First-principles data

Calculations on Ni migration by the vacancy mechanism in NbB2 in P6/mmm (on Nb's site, paired with a vacancy of Nb) with DFT-r2SCAN yield a Bader atomic charge of nickel in the transition-state configuration of 0.09 e, a Ni magnetic moment at the saddle point of 0 μ_B, a relaxation volume at the saddle point of -0.5 Å3, a d_min(Ni-B) at the TS of 2.05 angstrom and a d_min(Ni-Nb) at the TS of 2.56 angstrom.

Calculations on a Ni(Au) center in purple plague (AuAl₂) in Fm-3m, No. 225 with DFT-r2SCAN yield a QTAIM atomic charge q(Ni) of -3.92 e, a magnetic moment on the Ni atom of 0 μ_B, a defect relaxation volume of -9.0 Å3 and a nearest Ni–Al separation of 2.45 angstrom.